| Formula | Space group | Case | Functional | Remark | Result |
|---|---|---|---|---|---|
| CoSi (cobalt monosilicide) | P2$_1$3 | one I atom captured by the Co monovacancy, I next to 6 Co and 7 Si, one Si atom moved from its own site to a site of Co | DFT-r2SCAN | - | I vibrational energy ħω (lowest of three modes, frozen host lattice) 24 meV; second-lowest of the three local vibrational mode energies of I (host atoms fixed) 24 meV; highest vibrational mode energy ħω of I (host atoms fixed) 27 meV |
| monoclinic HfO2 | P21/c | Cu on Hf's site, charge -2, 1 unpaired electron, Cu relaxed off the site, no free-carrier scattering, 1e20 defects/cm³ | r2SCAN + T-matrix and Boltzmann transport | this method missed its lab check on dopants that give free carriers; the defect's scattering is probably a little low; leaves out scattering by the defect's spin or reorientation; the host's anharmonic force constants fit less well than usual | mean phonon-defect scattering rate at 1.5 THz (force-constant perturbation only) 12 ns⁻¹; mean phonon-defect scattering rate at 2 THz (force-constant perturbation only) 82 ns⁻¹; mean phonon-defect scattering rate at 3 THz (force-constant perturbation only) 71 ns⁻¹; mean phonon-defect scattering rate at 4 THz (force-constant perturbation only) 75 ns⁻¹; mean phonon-defect scattering rate at 6 THz (force-constant perturbation only) 96 ns⁻¹; mean phonon-defect scattering rate at 8 THz (force-constant perturbation only) 99 ns⁻¹ |
| In$_2$O$_3$ in the amorphous state | - | O atom (bonded to 3 In; 3.34 Å from the defect) at an O vacancy (charge 0; the missing O was bonded to 4 In; nearest metals In at 2.0 Å, In at 2.2 Å, In at 2.5 Å, In at 2.5 Å and In at 3.4 Å) | LAK on r2SCAN geometries | such values missed their lab check; a learned potential made the glass; it may ionize in a larger cell | ¹⁷O quadrupolar coupling constant C_Q 4.94 MHz |
| zinc-blende Si$_{0.5}$Ge$_{0.5}$ | - | vanadium at an interstitial site, an ordered alloy, charge +1, spin 2, about Td symmetry, nucleus: Si with 4 Ge at 2.38 to 2.46 Å and 1 V at 2.51 Å, 2.51 Å from the atom with the most spin, mean of 4 alike | DFT-HSE06 | the ground state is unsure; a mean over unlike nuclei or directions; the isotropic part lacks core polarization | smallest-magnitude principal value of the ²⁹Si hyperfine tensor 11.5 MHz; intermediate-magnitude principal value of the ²⁹Si hyperfine tensor 11.5 MHz; ²⁹Si principal hyperfine coupling constant of largest magnitude 12.0 MHz |
| the reaction Cu(hfac)(vtms)(g) + 4 O2(g) + 5/3 NH3(g) → Cu(s) + vtms(g) + 5 CO2(g) + 5/6 N2(g) + 6 HF(g) | - | hfac: hexafluoroacetylacetonate, vtms: vinyltrimethylsilane, SiC5H12 | ωB97M-V with measured sublimation enthalpies | this method missed its lab check | change in enthalpy on reaction, ΔH, at 298 K -18.98 eV |
| Ta(CH$_3$O)$_4$(NH$_3$)* → Ta(CH$_3$O)$_4$(NH$_2$)* + H* on the N-terminated ε-TaN(10$\bar{1}$1) surface | - | - | harmonic transition-state theory on rev-vdW-DF2 | this method missed its lab check on barriers; a bond is so stretched that an adsorbate may be little more than its pieces | 300 °C reverse rate constant per site at unit coverages, log10(k/s⁻¹) -4.1 |
| CaF$_2$(111) slab | - | reaction Ca* + F* + CH3OH(g) → Ca(OCH3)* + HF(g) at a top Ca atom (originally bonded to 7 F), 1.52 nm² cell | RPBE//r2SCAN+rVV10 | not checked against measurements | reaction energy of the ligand uptake step 0.89 eV |
| the gas-phase dissociative electron attachment e⁻ + ScH(tBu)2 → Sc(tBu)2 + H⁻ | - | - | r2SCAN-D4//ωB97X-D3(BJ) | not checked against measurements | 0 K thermochemical threshold energy 2.44 eV |